Computed values

Crystal & Symmetry & Method & Remark & Energy of mixing from HfTiN2 and HfZrN2 in the P2/m structure [meV/atom] \\
\hline
Hf$_{3}$ZrTi$_{2}$N$_{6}$ & Pm & DFT (LDA) & doubtful: it includes the strain energy of another functional's geometry & 10.37 \\